According to PBEsol+DMFT, Fe₃GaSn₂ in #191 has a largest screened d-shell local moment in the paramagnetic phase of 1.688 μB and a largest instantaneous d-electron local moment of 2.277 μB.
At the PBEsol+DMFT level, BaVNiAs₂ in #119 shows a largest screened d-shell local moment in the paramagnetic phase of 1.062 μB and a largest instantaneous d-electron local moment of 2.147 μB.
At the PBEsol+DMFT level, W_Al in copper(II) aluminate spinel (1 in 16) shows a largest screened d-shell local moment in the paramagnetic phase of 0.964 μB and a largest instantaneous d-electron local moment of 0.987 μB.
According to PBEsol+DMFT, the La₂NiS (001) surface in #63 (6.2 Å film) has a largest screened d-shell local moment in the paramagnetic phase of 0.050 μB and a largest instantaneous d-electron local moment of 1.040 μB.
According to PBEsol+DMFT, inverse Heusler Mn2CoGe in F-43m has a largest screened d-shell local moment in the paramagnetic phase of 2.791 μB and a largest instantaneous d-electron local moment of 3.111 μB.
At the PBEsol+DMFT level, Fe₂Pt₅Ni₇ in #123 shows a largest screened d-shell local moment in the paramagnetic phase of 2.559 μB and a largest instantaneous d-electron local moment of 2.779 μB.
At the PBEsol+DMFT level, ordered Ta₀.₅Nb₀.₅Pt₂ in #65 shows a largest screened d-shell local moment in the paramagnetic phase of 0.102 μB, a largest instantaneous d-electron local moment of 1.682 μB and a quasi-particle mass in units of the bare band mass of 1.036.
According to PBEsol+DMFT, HfV₃Bi₂ in #63 has a largest screened d-shell local moment in the paramagnetic phase of 0.625 μB, a largest instantaneous d-electron local moment of 2.063 μB and a quasi-particle mass in units of the bare band mass of 1.837.
According to PBEsol+DMFT, Fe substituting for Co in YCo2SiP in I4mm (1 in 10) has a largest screened d-shell local moment in the paramagnetic phase of 0.260 μB and a largest instantaneous d-electron local moment of 1.671 μB.
At the PBEsol+DMFT level, the MgRh₂Zn₂ (100) surface in #127 (3.4 Å film) shows a largest screened d-shell local moment in the paramagnetic phase of 0.063 μB, a largest instantaneous d-electron local moment of 0.964 μB and a quasi-particle mass in units of the bare band mass of 1.150.
According to PBEsol+DMFT, the PbMn₂Cl₆ (101̄1) surface in #162 (12.4 Å film) has a largest screened d-shell local moment in the paramagnetic phase of 4.872 μB and a largest instantaneous d-electron local moment of 4.885 μB.
According to PBEsol+DMFT, Fe₆Co₂Pd₃Ni in #99 has a largest screened d-shell local moment in the paramagnetic phase of 2.723 μB and a largest instantaneous d-electron local moment of 2.886 μB.
At the PBEsol+DMFT level, Hf substituting for V (site 1 of 2) in V2NbMoTe8 in Pmm2 (1 in 4) shows a largest screened d-shell local moment in the paramagnetic phase of 1.067 μB and a largest instantaneous d-electron local moment of 2.107 μB.
According to PBEsol+DMFT, Co substituting for Ru in BaRu4Sb12 in Im-3 (1 in 8) has a largest screened d-shell local moment in the paramagnetic phase of 0.111 μB and a largest instantaneous d-electron local moment of 1.382 μB.
According to PBEsol+DMFT, neutral v_Mn in Cu₂MnGaSe₄ in #121 (32-atom cell) has a largest screened d-shell local moment in the paramagnetic phase of 4.294 μB and a largest instantaneous d-electron local moment of 4.360 μB.
According to PBEsol+DMFT, Hf₂CoSb in #11 has a largest screened d-shell local moment in the paramagnetic phase of 0.112 μB, a largest instantaneous d-electron local moment of 1.442 μB and a quasi-particle mass in units of the bare band mass of 1.121.